cubic Cu(100) grown on tetragonal ZrSiSe(001) | r²SCAN+rVV10 | work of separation per unit area 1.31 J/m² | shortest interfacial contact distance 2.47 Å | work function difference (film minus the substrate) -0.30 eV
crystalline OsTa on amorphous Al2O3 | r²SCAN with HSE06 band edges (remark: a learned potential made the glass; doubtful) | Schottky barrier to the valence band 3.974 eV
YPd3 on top of Ge(111) | r2SCAN | interfacial energy per unit area (γ_int) 0.16 J/m²
cubic Pb(110) grown on tetragonal InGaAs2(100) [zincblende (110)] | r²SCAN+rVV10 (remark: this method failed a lab check: work of separation) | work of separation per unit area 0.70 J/m²